1. fluorinated hexagonal (wurtzite) ZnO(10-10) with a surface F density of 11.9 nm⁻², surface Zn atom (bonded to O and 2 F, and to 2 F of the adsorbate; 2.7 Å below the adsorbate-free surface's top heavy atom) beside reacted F2 (split into 2 × F (on Zn)), 0.75 nm⁻² coverage: HSE06 ΔSCF on r2SCAN+rVV10 geometries (remark: its lab check passed, but had no case like this; the surface is metastable, as it has a lower form; other products may be lower) Zn 2p3/2 binding energy shift relative to the substrate peak 1.15 eV